Simulation summary

At the AM05 level, Zn2HgSeTe2 in Cm (remark: doubtful: it includes the strain energy of another functional's geometry) shows a formation enthalpy of -0.38 eV per atom.

According to PET-OMat-S (machine-learned potential), LaAgNiZn in R3m has a formation enthalpy of -0.28 eV per atom.

At the hybrid DFT (HSE06) level, LaAgMgGa4 in P4/mmm shows a formation enthalpy of -0.29 eV per atom.

According to BLYP, AuTaF6 in P42/mcm (remark: doubtful: it includes the strain energy of another functional's geometry) has a formation enthalpy of -2.58 eV per atom.

According to RPA@r2SCAN, ZnTiO3 in Cmc21 has a formation enthalpy of -2.56 eV per atom. Measurements on ZnTiO3 (R-3) find a formation enthalpy of -309.1 kcal/mol (298 K).

According to SevenNet-l3i5 (machine-learned potential), CaAs2S3O in Cm has a formation enthalpy of -0.87 eV per atom.

According to hybrid DFT (HSE06), Au5Cu in P4/mmm has a formation enthalpy of -0.04 eV per atom.

According to r2SCAN+rVV10, Ru2PdSi2 in P4/mbm has a formation enthalpy of -0.51 eV per atom.

At the rSCAN level, Hf2MoRu in P4/mmm shows a formation enthalpy of -0.43 eV per atom.

At the r2SCAN+rVV10 level, Al3Ni2 in Immm shows a formation enthalpy of -0.35 eV per atom. In the lab, Al3Ni2 (P-3m1) shows a formation enthalpy of -67.5 kcal/mol (298 K).

According to RPA@r2SCAN, CsRbTe in F-43m has a formation enthalpy of -1.21 eV per atom.

According to r2SCAN-L, BiScS3 in P21/m (remark: doubtful: it includes the strain energy of another functional's geometry) has a formation enthalpy of -1.28 eV per atom.

At the DFT-PBEsol level, WGa2 in Cmcm shows a formation enthalpy of 0.02 eV per atom.

At the WC level, CaI2 in P42/mnm shows a formation enthalpy of -1.79 eV per atom. When CaI2 (CdI2 type, P-3m1) is measured, the formation enthalpy is -127.8 kcal/mol (298 K).

According to DFT (LDA), AuIn3P2Se2 in P-4m2 has a formation enthalpy of -0.18 eV per atom.

According to DFT (LDA), PNO2Br6 in C2/m has a formation enthalpy of -0.40 eV per atom.

According to DFT (LDA), InSn3C3N in Pm (remark: doubtful: it includes the strain energy of another functional's geometry) has a formation enthalpy of 0.54 eV per atom.

At the PET-OMAD-S (machine-learned potential) level, Ag2HgSiSe2Te2 in Fmm2 shows a formation enthalpy of -0.13 eV per atom.

According to PET-OMat-S (machine-learned potential), ZrTiZnN in P2/m has a formation enthalpy of -1.00 eV per atom.

At the SevenNet-0+D3(BJ) (machine-learned potential) level, MgSnO3 in P21/m shows a formation enthalpy of -2.01 eV per atom.

At the DFT-PBEsol level, ordered Sr0.75Ca0.25Se in Cmmm shows a formation enthalpy of -2.06 eV per atom.

At the DFT (r2SCAN) level, Si6CSn5 in C2 shows a formation enthalpy of 0.28 eV per atom.

According to r2SCAN+D3(BJ), B2Cl3I3 in Pm has a formation enthalpy of -0.74 eV per atom.

According to DFT (r2SCAN), Hf3Ru in Immm has a formation enthalpy of -0.37 eV per atom.

At the r2SCAN-L level, NbVC in Cmmm (remark: doubtful: it includes the strain energy of another functional's geometry) shows a formation enthalpy of -0.49 eV per atom.

According to MACE-MPA-0 (machine-learned potential), AgCu2AsS4 in Pmn21 has a formation enthalpy of -0.17 eV per atom.

According to MS-PBEl, HfRhPt in Imm2 has a formation enthalpy of -0.81 eV per atom.

According to DFT (r2SCAN), In2GaAl2As5 in R3m has a formation enthalpy of -0.47 eV per atom.

At the DFT (r2SCAN) level, Sc3AlO in Pm-3m shows a formation enthalpy of -1.59 eV per atom.

According to DFT (r2SCAN), Ga2AlN2P in P3m1 has a formation enthalpy of -0.61 eV per atom.

At the rev-vdW-DF2 level, CaHfSb in P4/nmm (remark: doubtful: it includes the strain energy of another functional's geometry) shows a formation enthalpy of -0.67 eV per atom.

At the MACE-MPA-0+D3(BJ) (machine-learned potential) level, YScCO in P63mc shows a formation enthalpy of -1.89 eV per atom.